Simulation summary

DFT (r2SCAN) gives a neutral Ni-on-Co antisite defect (NiCo) in Co8NiB2Si4 [I-42m, No. 121] (supercell of 30 atoms) a density of states within about 0.4 eV of the Fermi energy of 0.747 states/eV per atom.
hybrid DFT (HSE06) predicts that the AlNbC2(11-20) surface [R-3m, No. 166] (d_slab = 9.3 Å) (remark: doubtful: it includes the strain energy of another functional's geometry) has a surface energy γ of 2.85 J m⁻².